tetragonal Mg₆ZnVO₈ (space group P4/mmm, no. 123); r²SCAN+U; mean on site force constant (Mg) 180 N/m; mean on site force constant (Zn) 147 N/m; mean on site force constant (V) 291 N/m; mean on site force constant (O) 189 N/m
triclinic Li₆Nb₂O₇ (space group P1̄, no. 2), free holes; r²SCAN + SOC (remark: The undoped crystal's own electrons and holes change the coefficient by 10 μV/K or more up to 10¹⁹ per cm³ at 600 K and up to 10²⁰ at 900 K, and the second set's often at heavier doping and lower temperature too. Those values hang on the gap, and on giving electrons and holes the same relaxation time. r2SCAN usually makes a gap too narrow. HSE06 gives these bands a gap of 1.28 eV); Seebeck coefficient at 300 K (doping 1e+18 per cm³) 668 μV/K; Seebeck coefficient at 300 K (doping 1e+19 per cm³) 471 μV/K; Seebeck coefficient at 300 K (doping 1e+20 per cm³) 274 μV/K; Seebeck coefficient at 300 K (doping 1e+21 per cm³) 98 μV/K
CrTi2(PO4)3 (space group C2/c); r²SCAN+U (remark: has imaginary modes); most imaginary phonon frequency -294 cm-1
orthorhombic InAlSe₃ (space group Cmc2₁, no. 36); r²SCAN and r²SCAN+rVV10; electronic permittivity 6.73; ionic permittivity 4.65; refractive index 2.59; birefringence 0.288; reflectance below the gap 0.197; electronic polarisability 20.1 Å³ per formula unit
rhombohedral SrCa₂WO₆ (space group R3, no. 146); r²SCAN; largest shear thickness coupling k2 5.3 %; largest clamped film e31f 0.41 C/m²; largest harvesting figure 1.3 GPa
hexagonal BaLaSi₄N₇ (space group P6₃mc, no. 186); r²SCAN (remark: without LO-TO splitting); top optical phonon 1061 cm-1
arsenopyrite-type RhP₂, electrons in the conduction band; HSE06 + SOC; Seebeck coefficient at 600 K (doping 1e+18 per cm³) -697 μV/K; Seebeck coefficient at 600 K (doping 1e+19 per cm³) -535 μV/K; Seebeck coefficient at 600 K (doping 1e+20 per cm³) -340 μV/K; Seebeck coefficient at 600 K (doping 1e+21 per cm³) -163 μV/K
rhombohedral KZn₂(BO₃)Cl₂ (space group R32, no. 155); r²SCAN; largest longitudinal e 0.13 C/m²; largest longitudinal d 2.5 pC/N; largest shear d 6.6 pC/N; size of hydrostatic d 0.0 pC/N; largest longitudinal g 60.7 mV m/N; largest thickness coupling k2 0.4 %
LaSiBO5 (space group P31), at 300 K; r²SCAN; lattice thermal conductivity 3.9 W/(m K); isotopically pure lattice thermal conductivity 3.9 W/(m K); lattice thermal conductivity in 100 nm grains 2.8 W/(m K); lattice thermal diffusivity 1.7 mm²/s; isochoric heat capacity 2.23 MJ/(m³ K); heat capacity weighted anharmonic linewidth percent of frequency 1.6
trigonal MgInGaF₆ (space group P312, no. 149); r²SCAN; electronic permittivity 2.43; ionic permittivity 9.63; refractive index 1.56; birefringence 0.012; reflectance below the gap 0.048; electronic polarisability 10.9 Å³ per formula unit
BaPr2ZnO5 (space group I4/mcm); r²SCAN; electronic permittivity 4.46; ionic permittivity 20.3; refractive index 2.11; birefringence 0.026; reflectance below the gap 0.128; electronic polarisability 17.3 Å³ per formula unit
tetragonal HgCd₃Te₄ (space group I4̄2m, no. 121); r²SCAN+rVV10; highest mode slope 7.0 cm-1/GPa; highest mode Gruneisen parameter 1.90; least Gruneisen parameter of modes from 50 cm-1 1.4; bulk modulus 43 GPa
monoclinic Ca₂BiAlO₆ (space group P2₁/c, no. 14), at 300 kelvin; r²SCAN; frequency below which heat is carried (50%) 64 cm-1; frequency below which heat is carried (90%) 216 cm-1
tetragonal GeSi₃ (space group P4̄m2, no. 115); r²SCAN (remark: signs depend on the cell's orientation); piezoelectric stress coefficient (e15) -0.02 C/m²; piezoelectric stress coefficient (e31) -0.02 C/m²
α-Zr₅Si₄; r²SCAN (remark: without LO-TO splitting); top optical phonon 401 cm-1
rhombohedral SrBiMnFeO₆ (space group R3, no. 146); r²SCAN+U; vibrational free energy (50 K) 59 meV/atom; vibrational free energy (100 K) 57 meV/atom; vibrational free energy (200 K) 46 meV/atom; vibrational free energy (298 K) 28 meV/atom; vibrational free energy (600 K) -66 meV/atom; vibrational free energy (1000 K) -247 meV/atom
Sr2Sn3O8 (space group C2/m), at 600 K; r²SCAN; median free path (heat carriers) 34 nm; median speed (heat carriers) 2.9 km/s; median lifetime (heat carriers) 9.7 ps
hexagonal CaSO₄ (space group P6₄22, no. 181), free holes; HSE06 + SOC; Seebeck coefficient at 600 K (doping 1e+18 per cm³) 756 μV/K; Seebeck coefficient at 600 K (doping 1e+19 per cm³) 557 μV/K; Seebeck coefficient at 600 K (doping 1e+20 per cm³) 360 μV/K; Seebeck coefficient at 600 K (doping 1e+21 per cm³) 170 μV/K
trigonal SrHfWO₆ (space group P3̄1c, no. 163); r²SCAN; rms displacement at 298 K (O, c) 0.097 Å; rms displacement at 298 K (O, perpendicular to c) 0.096 Å
orthorhombic Ba(SCN)Cl·H₂O (space group Pnma, no. 62); r²SCAN+rVV10; highest phonon frequency 3661 cm-1; highest longitudinal phonon frequency at gamma 3656 cm-1; mean phonon frequency 665 cm-1; Debye temperature of the mean phonon frequency 1276 K; widest phonon gap 1443 cm-1; zero point energy 123.7 meV/atom
monoclinic SrSnSiO₅ (space group C2/c, no. 15), free holes; r²SCAN + SOC; Seebeck coefficient at 900 K (doping 1e+18 per cm³) 781 μV/K; Seebeck coefficient at 900 K (doping 1e+19 per cm³) 582 μV/K; Seebeck coefficient at 900 K (doping 1e+20 per cm³) 384 μV/K; Seebeck coefficient at 900 K (doping 1e+21 per cm³) 185 μV/K
orthorhombic SrYCuTeS₂ (space group Cmcm, no. 63); r²SCAN+rVV10 (remark: has imaginary modes; without LO-TO splitting); top optical phonon 287 cm-1
monoclinic GaAlO₃ (space group C2/m, no. 12), electrons in the conduction band; HSE06 + SOC; Seebeck coefficient at 300 K (doping 1e+18 per cm³) -358 μV/K; Seebeck coefficient at 300 K (doping 1e+19 per cm³) -172 μV/K; Seebeck coefficient at 300 K (doping 1e+20 per cm³) -50 μV/K
BiMgO3 (space group R3); r²SCAN; mean on site force constant (Bi) 326 N/m; mean on site force constant (Mg) 130 N/m; mean on site force constant (O) 159 N/m